Simulation summary

- C5H3NOS (space group P2_1/c): r²SCAN+rVV10 H–O nearest-neighbor distance 0.99 Å, C–H nearest-neighbor distance 1.08 Å, C–N nearest-neighbor distance 1.16 Å, C–O nearest-neighbor distance 1.34 Å, shortest C–C distance 1.38 Å, C–S nearest-neighbor distance 1.70 Å
- NaTl3U2S6 (space group C2/m): r²SCAN+rVV10 U–S nearest-neighbor distance 2.55 Å, Na–S nearest-neighbor distance 2.86 Å, Tl–S nearest-neighbor distance 3.16 Å
- Li2MgCdAs2 (space group P-4m2): r2SCAN meta-GGA Li–As nearest-neighbor distance 2.66 Å, Mg–As nearest-neighbor distance 2.66 Å, Cd–As nearest-neighbor distance 2.72 Å
- La2Pt4GaAl (space group P-3m1): r2SCAN meta-GGA Pt–Al nearest-neighbor distance 2.61 Å, Pt–Ga nearest-neighbor distance 2.61 Å, La–Pt nearest-neighbor distance 3.12 Å
- CaNi (space group Cmcm): r2SCAN meta-GGA shortest Ni–Ni distance 2.23 Å, Ca–Ni nearest-neighbor distance 2.86 Å
- BaVMoO6 (space group C2): r²SCAN+U V–O nearest-neighbor distance 1.85 Å, Mo–O nearest-neighbor distance 1.86 Å, Ba–O nearest-neighbor distance 2.71 Å
- La4SiBiTe2 (space group P2/m): r²SCAN+rVV10 La–Si nearest-neighbor distance 3.08 Å, La–Bi nearest-neighbor distance 3.22 Å, La–Te nearest-neighbor distance 3.25 Å
- ordered K1.5Li0.5NpSe3 (space group C2/m): r²SCAN+rVV10 Np–Se nearest-neighbor distance 2.84 Å, Li–Se nearest-neighbor distance 2.92 Å, K–Se nearest-neighbor distance 3.23 Å
- Y2CoRuO6 (space group P2_1/c): r²SCAN+U Ru–O nearest-neighbor distance 1.95 Å, Co–O nearest-neighbor distance 2.07 Å, Y–O nearest-neighbor distance 2.25 Å
- BaPtBiSb (space group Cmcm): r²SCAN+rVV10 Pt–Sb nearest-neighbor distance 2.62 Å, Pt–Bi nearest-neighbor distance 2.80 Å, Ba–Bi nearest-neighbor distance 3.65 Å
- Pt2GeSi (space group Pmc21): r2SCAN meta-GGA Pt–Si nearest-neighbor distance 2.39 Å, Pt–Ge nearest-neighbor distance 2.49 Å
- Ta5Ga2Al (space group I4/mcm): r2SCAN meta-GGA shortest Al–Al distance 2.55 Å, shortest Ta–Ta distance 2.55 Å, Ta–Ga nearest-neighbor distance 2.70 Å
- Rb2NbNiS4 (space group Fddd): r²SCAN+rVV10 Ni–S nearest-neighbor distance 2.28 Å, Nb–S nearest-neighbor distance 2.29 Å, Rb–S nearest-neighbor distance 3.45 Å
- CaLa2Sb2 (space group P4/mbm): r²SCAN+rVV10 La–Sb nearest-neighbor distance 3.23 Å, Ca–Sb nearest-neighbor distance 3.24 Å
- AgAl(SeO4)2 (space group P-3): r2SCAN meta-GGA Se–O nearest-neighbor distance 1.61 Å, Al–O nearest-neighbor distance 1.89 Å, Ag–O nearest-neighbor distance 2.84 Å
- ordered W0.5Mo0.5Al (space group P4mm): r2SCAN meta-GGA W–Mo nearest-neighbor distance 2.66 Å, shortest Al–Al distance 2.72 Å
- CaLa2CoO6 (space group P21/c): r²SCAN+U Co–O nearest-neighbor distance 1.88 Å, Ca–O nearest-neighbor distance 2.24 Å, La–O nearest-neighbor distance 2.42 Å
- Ni2ZrGe (space group P6_3/mmc): r2SCAN meta-GGA Ni–Ge nearest-neighbor distance 2.43 Å, Ni–Zr nearest-neighbor distance 2.68 Å
- Li2CdMnF6 (space group R3): r²SCAN+U Li–F nearest-neighbor distance 1.93 Å, Mn–F nearest-neighbor distance 2.09 Å, Cd–F nearest-neighbor distance 2.18 Å
- Ti2VZn (space group P4/mmm): r2SCAN meta-GGA Ti–V nearest-neighbor distance 2.73 Å, Ti–Zn nearest-neighbor distance 2.73 Å
- La3Cu2Zn7 (space group R-3m): r2SCAN meta-GGA Cu–Zn nearest-neighbor distance 2.55 Å, shortest Zn–Zn distance 2.73 Å, La–Cu nearest-neighbor distance 3.16 Å, La–Zn nearest-neighbor distance 3.20 Å
- Pb2InNpBr8 (space group P2/m): r²SCAN+rVV10 Np–Br nearest-neighbor distance 2.89 Å, Pb–Br nearest-neighbor distance 2.94 Å, In–Br nearest-neighbor distance 3.17 Å
- La2Pd4GaSn3 (space group P-4m2): r2SCAN meta-GGA Pd–Ga nearest-neighbor distance 2.62 Å, Pd–Sn nearest-neighbor distance 2.62 Å, La–Ga nearest-neighbor distance 3.47 Å
- C14H14N4O7 (space group P2_1): r²SCAN+rVV10 H–N nearest-neighbor distance 1.01 Å, C–H nearest-neighbor distance 1.08 Å, C–O nearest-neighbor distance 1.21 Å, O–N nearest-neighbor distance 1.21 Å, C–N nearest-neighbor distance 1.35 Å, shortest C–C distance 1.37 Å